Simulation summary

crystal, symmetry, system, experiment, functional, remark, result
In5Br4I, C2/m, +2.4% shear strain between [001] and [010], -, DFT-PBEsol, doubtful, directionally averaged hole effective mass (harmonic mean) 0.212 m_e
α-tin selenide, -, uniaxial strain ε = -0.75% along [001], "unstrained SnSe (orthorhombic, Pnma): hole mass 0.15 m_e (density-of-states)", r2SCAN+rVV10, -, "directionally averaged hole effective mass (harmonic mean) 0.306 m_e; strain energy per atom 0.126 meV/atom; uniaxial stress (+ tensile, − compressive) -0.161 GPa"
monoclinic CaKPO4, "P2_1/c, no. 14", -, -, DFT (r2SCAN), doubtful, directionally averaged hole effective mass (harmonic mean) 6.178 m_e
C3H5AuClN, P21/m, -, -, rVV10, -, directionally averaged hole effective mass (harmonic mean) 3.310 m_e
tetragonal Bi2Ba4S, "I4/mmm, no. 139", at p = 4.5 GPa, -, SG4, doubtful: the gap is so narrow that the bands may be inverted, directionally averaged hole effective mass (harmonic mean) 0.394 m_e
rhombohedral Sr3V2O8 (strontium orthovanadate), "R-3m, no. 166", +3% (0001) biaxial strain, -, mBJ, doubtful, directionally averaged hole effective mass (harmonic mean) 2.748 m_e
cubic perovskite NiTlF3, -, -, -, DFT (r2SCAN), -, directionally averaged hole effective mass (harmonic mean) 2.047 m_e; highest spin moment of any atom 1.732 μ_B
rhombohedral SnAl2ZnO6, "R3, no. 146", -, -, DFT (r2SCAN), -, directionally averaged hole effective mass (harmonic mean) 2.009 m_e; median photon energy of the optical transitions 11.40 eV